formula; symmetry; method; B0 [GPa]
monoclinic Mn3SbTe2; #8; r2SCAN; 40